DFT-PBEsol gives V<sub>Ni</sub>-mediated Mg<sub>Ni</sub> diffusion in fcc nickel (path: the lowest for long-range travel) (remark: the same calculation in RPBE missed its lab check) a lowest eigenvalue of the saddle-point elastic dipole tensor relative to the orientation-averaged ground state (positive for lattice expansion) of -2.4 eV, a middle eigenvalue of ΔP = P<sub>saddle</sub> − ⟨P<sub>ground</sub> state⟩, with ⟨ ⟩ the average over orientations (positive for lattice expansion) of 0.6 eV and a largest principal value of the saddle-point elastic dipole tensor relative to the orientationally averaged ground-state dipole tensor (positive for lattice expansion) of 8.4 eV.

DFT-r2SCAN gives Be<sub>i</sub> diffusion in theta-aluminum(III) oxide (path: the lowest for long-range travel along one line, charge +2) (remark: a rival form or path lies close; not checked against measurements) a lowest eigenvalue of the saddle-point elastic dipole tensor relative to the orientation-averaged ground state (positive for lattice expansion) of -11.5 eV, a middle eigenvalue of ΔP = P<sub>saddle</sub> − ⟨P<sub>ground</sub> state⟩, with ⟨ ⟩ the average over orientations (positive for lattice expansion) of -1.5 eV and a largest principal value of the saddle-point elastic dipole tensor relative to the orientationally averaged ground-state dipole tensor (positive for lattice expansion) of 14.2 eV.

DFT-r2SCAN predicts that Zr<sub>i</sub> diffusion in A-type lanthanum sesquioxide (path: the lowest for long-range travel within one plane, charge +2) (remark: a rival form or path lies close; the supercell may bias an open shell's anisotropy; not checked against measurements) has a lowest eigenvalue of the saddle-point elastic dipole tensor relative to the orientation-averaged ground state (positive for lattice expansion) of 0.3 eV, a middle eigenvalue of ΔP = P<sub>saddle</sub> − ⟨P<sub>ground</sub> state⟩, with ⟨ ⟩ the average over orientations (positive for lattice expansion) of 4.1 eV and a largest principal value of the saddle-point elastic dipole tensor relative to the orientationally averaged ground-state dipole tensor (positive for lattice expansion) of 25.0 eV.

DFT-HSE06 gives Co<sub>i</sub> diffusion in Si<sub>2</sub>N<sub>2</sub>O (disilicon dinitride oxide) (Cmc2<sub>1</sub>, orthorhombic) (path: the lowest for long-range travel along one line, charge 0) (remark: a rival form or path lies close; the supercell may bias an open shell's anisotropy; not checked against measurements) a lowest eigenvalue of the saddle-point elastic dipole tensor relative to the orientation-averaged ground state (positive for lattice expansion) of -1.5 eV, a middle eigenvalue of ΔP = P<sub>saddle</sub> − ⟨P<sub>ground</sub> state⟩, with ⟨ ⟩ the average over orientations (positive for lattice expansion) of 1.5 eV and a largest principal value of the saddle-point elastic dipole tensor relative to the orientationally averaged ground-state dipole tensor (positive for lattice expansion) of 3.7 eV.